First-principles data

*CCHCHCHCHC → *CCHCHCCHC + *H on the Al/Ru-terminated RuAl(110) facet by r2SCAN+rVV10//rev-vdW-DF2 (remark: the same calculation in rev-vdW-DF2 missed its lab check; the slab's lower magnetic state isn't used) => activation energy (E_a) relative to the adsorbed reactant state 0.84 eV
aqueous cleavage of the Si-O bond of Si-OH at a bridgehead of the cage Si(OSiH2O)3SiH (a cluster model of SiO2) by water (helped by H3PO4), 3 extra explicit H2O, [etchant] = 1 M, associative pathway by ωB97M-V/C-PCM//B3LYP-D4 (remark: this method missed its lab check) => activation free energy at 25 °C (largest rise from the reactants or any earlier minimum) 81.2 kJ/mol, log10 of the Eyring rate constant per bond (s⁻¹) at 25 °C and 1 M etchant -1.4
atomic F adsorbed on Si-terminated tetragonal WSi2(112) precovered with 12.9 O per nm², 1.24 nm² cell by r2SCAN+rVV10//rev-vdW-DF2 (remark: the same calculation in rev-vdW-DF2 missed its lab check on clean surfaces; the surface itself rearranges; may include a further rebuilding of the surface) => binding energy to the surface (negative if bound) -5.77 eV, adsorption energy penalty vs. the clean surface (positive = weaker binding) -0.16 eV
baddeleyite-type HfO2, complex formed by calcium incorporated on the hafnium sublattice and the oxygen vacancy, on O bonded to 3 Hf at 2.08 Å on average, magnetization 0 μB per cell at charge +2 and 1 μB per cell at charge +1, not the lowest-energy form at charge +2 by HSE (remark: may be a broken-symmetry spin state; one charge is never the lowest (negative U); the host also self-traps holes; from an extrapolated curve; such barriers missed their lab check, and real ones can be far lower) => hole capture barrier E_b (classical, CCD, initial charge state q = +1) 0.16 eV, ΔE_b for h⁺ capture (Marcus), initial charge state +1 0.18 eV
cubic Y2O3 (#206), complex formed by aluminum incorporated on the yttrium sublattice and interstitial oxygen, charge +1, spin 1/2, on the Y site with 6 O at a mean 2.28 Å, about C1 symmetry, nucleus: O with 1 Al at 1.94 Å and 3 Y at 2.33 to 2.51 Å, 3.04 Å from the atom with the most spin by DD-PBE0 on HSE06 geometries (remark: this charge is never the stable one) => Fermi contact hyperfine coupling a_iso of ¹⁷O -2.43 MHz, ¹⁷O dipolar hyperfine coupling T (A∥ = a_iso + 2T) -3.07 MHz, ¹⁷O quadrupole coupling constant -2.16 MHz, spin-up minus spin-down electron count in the atom's Voronoi cell 0.015 electrons
stibnite Sb2S3 (Pnma), Bi on S's site, on the 4c site with 3 Sb neighbours at a mean 2.75 Å, with the pure elements as reservoirs by HSE (remark: an unsure finite-size correction; not checked against measurements) => E_form at the VBM (q = +7) -1.87 eV
aqueous-phase [Ba(H2O)9]2+, tricapped trigonal prismatic, singlet by ωB97M-V/SMD//B3LYP-D4 with no outer waters => intrinsic atomic orbital (IAO) charge of the Ba atom 1.83 e, IAO charge per coordinated H2O (avg.) 0.02 e, most positive IAO partial charge among the hydrogen atoms 0.421 e
ordered Hf0.5Zr0.5O2 (#7), antimony incorporated on the hafnium sublattice, total spin moment of 1 μB in the -4 charge state and 0 μB in the -5 charge state by DD-r2SCAN (remark: one charge is never the lowest (negative U); the same atoms are lower as another defect; an unsure charge correction; the carrier changes its orbital on the way; such barriers missed their lab check, and real ones can be far lower) => classical thermal barrier for electron capture from the 1D configuration-coordinate model, starting charge state -4 0.00 eV, activation barrier for capture of an electron at charge -4, Marcus model 0.00 eV
AP-AlSe/PtSe2 with GaSe-type AlSe above PtSe2, AbC BaaB stacking, stacking sequence read from the bottom up, capital letters denote anions, lattice-matched by strain by rev-vdW-DF2 (remark: not checked against measurements) => vacuum-aligned VBM (upper-side vacuum) -5.515 eV, E_C − E_vac,top -4.356 eV
calcium-doped tetragonal HfO2 (space group P42/nmc) with Ca on 6.25% of its cation sites and compensating vacancies on 3.12% of its O sites, epitaxial constraint: polar phase (001), biaxial strain -2%, orientation of lowest energy for this phase, 1 SQS, Hf30Ca2O62 by r2SCAN+rVV10 (remark: the tetragonal cell is distorted, and is tetragonal only on average) => cell volume per cation 32.50 Å^3, average in-plane stress (positive = tensile, negative = compressive) -8.2 GPa
amorphous InGaZnO4 with 6.9 OH per nm², band of the symmetric Si-Cl stretch of Cl bonded to Si (mixed with the skeletal bend at Si bonded to two Cl, O and Si; Si-Si stretch of Si bonded to three Cl and Si; the 3rd highest in wavenumber of 3 such; one mode per cell) at the reacting site after the step O-H* + Si2Cl6 → O-Si(SiCl3)Cl2* + HCl (SiCl3 = trichlorosilyl), 1.2 nm² cell by rev-vdW-DF2 (remark: one small patch, and a learned potential made the glass; the product may have lower forms) => mean internuclear distance r of the bonds taking part in the stretch 2.068 Å
adsorbate-free Cu (111) facet, Sn atom (bonded to 4 N, and to 2 Cu of the surface) of intact adsorbed Sn(NMe2)4, adsorbate coverage of 0.67 per nm² by r2SCAN+rVV10 (remark: partly dissociated, with a bond stretched by over 18%; at best metastable, as a reacted form is lower) => Sn-N bond length (min) 2.06 Å, Sn-N bond length (max) 2.40 Å, d_min(Sn_ads–Cu_surf) 2.70 Å, Sn-Cu bond length to surface (max) 2.71 Å, z − z(top heavy atom of the adsorbate-free surface) 2.4 Å
addition channel of the gas-phase MoO2Br2 + HCOOH reaction leading to MoO(HCOO)(OH)Br2 by PW6B95-D3(BJ)//ωB97X-D3(BJ) (remark: not checked against measurements) => activation enthalpy ΔH‡ at 298 K for the singlet pathway from isolated reactants 12.6 kJ/mol
hydroxylated monoclinic ZrO2(-111), with 4.5 bridging OH per nm², surface Zr atom (bonded to 7 O, and to F of the adsorbate; 1.7 Å below the adsorbate-free surface's top heavy atom) beside intact adsorbed BF3, coverage 0.75 per nm² by PBEsol ΔSCF on r2SCAN+rVV10 geometries (remark: its lab check passed, but had no case like this; a bond of the surface opens; less sure for a transition metal in a compound) => ΔBE(Zr 3d5/2) vs. the substrate peak 0.31 eV
corundum (Al2O3), complex formed by calcium incorporated on the aluminum sublattice and germanium incorporated on the aluminum sublattice, charge +2, spin 1, about C1 symmetry, nucleus: Al with 6 O at 1.80 to 2.19 Å, 2.19 Å from the atom with the most spin by HSE (remark: the isotropic part lacks core polarization) => a_iso(²⁷Al) -11.4 MHz, b(²⁷Al) = (A_∥ − A_iso)/2 0.26 MHz
InP, complex formed by nitrogen incorporated on the phosphorus sublattice and the indium vacancy, charge -2, spin 1/2, about Cs symmetry, nucleus: In with 4 P at 2.55 to 2.58 Å, 2.56 Å from the atom with the most spin, mean of 2 alike by HSE => spin-up minus spin-down electron count in the atom's Voronoi cell 0.005 electrons, atomic s spin population ρ_s (PAW sphere) -0.004 electrons, site-projected net spin of p character (PAW sphere) -0.004 electrons, atomic d spin population ρ_d (PAW sphere) 0.009 electrons
cubic ZrC (#225), iron diffusion via vacancies, C sublattice, paired with V_C, rich limits at the elemental references or the onset of spontaneous vacancy formation, other compounds not considered by optB86b-vdW on r2SCAN geometries (remark: the same calculation in r2SCAN missed its lab check; diffusion in real samples may be far faster) => Zr-rich activation energy for diffusion via equilibrium vacancies 1.82 eV, C-rich activation energy for diffusion via equilibrium vacancies 3.00 eV
Gd-substituted polar orthorhombic HfO2 with Gd on 6.25% of cation sites and 1.56% of the O sites vacant to compensate it, ε = 0% (biaxial), (111) film, Hf30Gd2O63 SQS supercell, uniform P reversal, oxygen moving across the cation planes via a Pbcm structure by r²SCAN (remark: the same calculation in r2SCAN+rVV10 missed its lab check; real films switch at far lower fields) => intrinsic coercive field from the maximum slope of the switching path, forward 19.2 MV/cm, intrinsic coercive field from the maximum slope of the switching path, backward 18.9 MV/cm
wurtzite Ga0.67Sc0.33N(0001) film sandwiched between Al-terminated IrAl(001) electrodes under short-circuit conditions, 8 cation layers, cation-ordered alloy with the minority species in zigzag chains, CsCl-structured IrAl strained into lattice match with the film, sharp-interface monodomain model by LDA on r2SCAN+rVV10 geometries (remark: the same calculation in r2SCAN+rVV10 missed its lab check; includes any change in the interface's bonding) => electron barrier with polarization pointing away from the electrode minus that with it pointing toward the electrode -1.14 eV
In-Ga-Zn oxide (amorphous, 1:4:1 metal atomic ratio), Zn atom (bonded to 3 O; to 4 O without the defect; 2.55 Å from the defect) at an O vacancy (charge +2; the missing O was bonded to 1 In, 1 Ga and 1 Zn; nearest metals Ga at 2.4 Å, Zn at 2.6 Å, In at 2.6 Å, Ga at 2.8 Å and Ga at 2.9 Å) by r²SCAN (remark: such values missed their lab check; a learned potential made the glass) => nuclear quadrupole coupling constant C_Q of ⁶⁷Zn 56.0 MHz, EFG tensor asymmetry 0.11
(0001) surface of β-Si3N4 covered with NH2 (6.0 nm⁻²) and NH (6.0 nm⁻²), reaction N-SiH2Me* + NH3 → N-SiHMe(NH2)* + H2 (co-reactant's ligand exchange; following N-H* + SiH3Me → N-SiH2Me* + H2; the grafted Si is bonded to one NH of the surface), calculated in a cell of 1.50 square nanometers by r2SCAN+rVV10 => ΔE_ZPE for the forward barrier from the adsorbed state -0.01 eV, ZPE contribution to the barrier height measured from the separated reactants 0.07 eV, ZPE contribution to the adsorption energy of the intact reactant 0.08 eV, ZPE contribution to ΔE_rxn (separated products relative to separated reactants) -0.16 eV
cubic ordered In0.75Al0.25As (#215), gold incorporated on the aluminum sublattice, ordered phase of the alloy by HSE (remark: a charge may not be stable) => lowest stable charge state -2 e
amorphous In-Zn oxide (In:Zn = 2:1), 9 non-hydroxyl O atoms (those within 4 Å of the defect) at interstitial H (charge -1; as a hydroxyl; nearest metals Zn at 2.1 Å, Zn at 2.4 Å, In at 2.7 Å, In at 2.8 Å and In at 2.9 Å) by r²SCAN (remark: not checked against measurements; a learned potential made the glass; it may ionize in a larger cell; metals trap two of the electrons, and in HSE06 such forms are almost never as stable as charge +1; without the cell's charged background, about 0.2 eV higher per unit of positive charge) => average O 1s XPS binding-energy shift (initial-state approximation, referenced to the same atoms without the defect) 0.05 eV
polar orthorhombic (Pca21) Hf0.25Zr0.75O2 with Si on 3.12% of the cation sites, stress-free, one quasi-random Zr24Hf7SiO64 cell by HSE (remark: not checked against measurements) => cell parameter a 5.282 Å, b 5.038 Å, c-axis lattice constant 5.065 Å
In-Ga-Zn oxide (amorphous, 1:2:1 metal atomic ratio), O atom (bonded to 1 In and 2 Ga; 3.30 Å from the defect) at an O vacancy (charge 0; the missing O was bonded to 1 In and 2 Ga; nearest metals Ga at 1.6 Å, Ga at 1.6 Å, In at 2.9 Å, Ga at 3.1 Å and Zn at 3.1 Å) by LAK on r2SCAN geometries (remark: such values missed their lab check; a learned potential made the glass) => ¹⁷O quadrupole coupling C_Q (eQV_zz/h) 5.58 MHz
gas-phase ion-pair formation e⁻ + InCl2(hmds) → InCl2⁻ + hmds⁺ (rearranged) + e⁻, hmds: bis(trimethylsilyl)amido by B2GP-PLYP-D3(BJ)//ωB97X-D3(BJ) (remark: not checked against measurements) => thermochemical threshold at 0 K 5.68 eV
near-interface dangling-bond defect on a Si atom bonded to three C atoms, in SiO2 on the polar (0001)/(000-1) surfaces of 4H-SiC, 0.8 Å into the 4H-SiC from interface 1, the Si face, (0001), of 4H-SiC against SiO2, total charge 0, reaction: among the atoms of Si-H + H2S, a step that breaks Si-H and S-H and forms Si-H, Si-S and O-H by RPBE (remark: one path at one site in one model; a more direct path may be much lower; not checked against measurements) => E_TS − E_IS 1.22 eV, reverse reaction barrier 0.45 eV
near-interface Ge dangling-bond defect backed by one Ge and two Si at SiO2 on relaxed Si0.25Ge0.75(001), 0.9 Å into the Si0.25Ge0.75 from interface 1, total charge 0, reaction: Ge-H + H′2 → Ge-H′ + HH′ by RPBE (remark: one path at one site in one model; the same calculation in HSE06 missed its lab check) => initial state (IS) energy with the noninteracting neutral passivated defect and H2 gas molecule as the reference 0.19 eV, transition-state energy relative to the isolated neutral passivated site and gas-phase H2 3.14 eV
subsurface interstitial H under the Mo(100) surface, the most weakly bound atom of an adsorbed layer of 15.1 H atoms/nm² (12 per cell), with the others left on the surface, most stable site 2.15 to 4.3 Å deep by BEEF-vdW on rescaled rev-vdW-DF2 geometries (remark: the same calculation in rev-vdW-DF2 missed its lab check on pure metals) => ΔE relative to on-surface H 1.10 eV
cubic ordered Ga0.875Al0.125As (#216), gadolinium incorporated on the aluminum sublattice, ordered alloy, at the chemical-potential limit that minimizes the defect formation energy, μ_Gd = -3.61 eV and μ_Al = -1.25 eV referenced to the elements by r2SCAN with HSE06 band edges (remark: the guest's 4f shell is frozen; not checked against measurements) => E_form at the VBM (q = +2) 3.21 eV, E_form at the VBM (q = 0) 2.48 eV, defect formation enthalpy with the Fermi energy at midgap 2.48 eV
gaseous SbH2(OiPr), name: dihydrido(isopropoxo)antimony by binary-encounter-Bethe (BEB) theory on G0W0 levels//ωB97X-D3(BJ) (remark: this method missed its lab check) => σ_max (total electron-impact ionization) 16.0 Å²
reaction Ru(CH3)Cp(CO)2* → Ru(CH3)(CO)2* + (Cp)* on Ru(0001) precovered with 7.5 NH per nm², 1.59 nm² of surface per periodic cell by RPBE//rev-vdW-DF2 (remark: the layer has a lower arrangement that the search missed; DFT didn't follow the whole path; an earlier saddle may be higher; the reactant is unbound in this method, so this means little) => activation energy (E_a) relative to the adsorbed reactant state 2.03 eV